Simulation summary

| Formula | Functional | Remark | Result |
|---|---|---|---|
| Sb(0001)/zircon-structured YVO₄(100) | r2SCAN+rVV10 | this method failed a lab check: a work of adhesion's change between two substrates | separation work 0.320 J m⁻²; work of adhesion (capped at twice the metal surface energy) 0.320 J m⁻² |
| R-3m KBiS2(10-14) on F-43m InP(100), fit 2 | r2SCAN+rVV10 | - | ideal work of separation (W_sep) 0.713 J m⁻²; shortest interfacial contact distance 2.73 Å; potential step due to the interface dipole -1.37 eV |
| P6/mmm YSi₂(101̄0)/F4̄3m Li₂AgSb(110) junction | r2SCAN+rVV10 | this method failed a lab check: work of separation | ideal work of separation (W_sep) 0.925 J m⁻² |
| Pnma BaCl₂(100)/F4̄3m GaAs(110) junction, fit 3 | r2SCAN+rVV10 | - | ideal work of separation (W_sep) 0.439 J m⁻²; shortest interfacial contact distance 2.43 Å; potential step due to the interface dipole -0.917 eV |
| Pm-3m NiAl(110) on Pm-3m LaMg(110) | r2SCAN+rVV10 | - | ideal work of separation (W_sep) 2.45 J m⁻²; shortest interfacial contact distance 2.69 Å; contact potential difference V_CPD 1.45 eV |
| P6₃/mmc Cr₂AlC(101̄0)/P4̄m2 CdZnTe₂(100) [zincblende (110)] junction | r2SCAN+rVV10 | this method failed a lab check: work of separation | ideal work of separation (W_sep) 0.850 J m⁻² |
| Fd3̄m LaRu₂(100)/Cmc2₁ Ca₃Ti₂O₇(100) junction | r2SCAN+rVV10 | this method failed a lab check: work of separation | ideal work of separation (W_sep) 1.86 J m⁻² |
| Fm3̄m Pt(111)/P4₂/mnm MoO₂(100) junction, fit 2 | r2SCAN+rVV10 | - | ideal work of separation (W_sep) 1.79 J m⁻²; shortest interfacial contact distance 2.01 Å; contact potential difference V_CPD -0.405 eV |